Calculated properties

ordered WS1.5Se0.5 (space group P3m1, trigonal), In substituting for W (next to 6 S), 1 of 8 replaced by PBE+D3(BJ) → lattice parameter a 3.260 angstrom, lattice parameter c 12.14 angstrom, mean dopant–neighbour distance over the 6 closest atoms 2.552 angstrom, atomic volume change ΔΩ/Ω0 3.514 %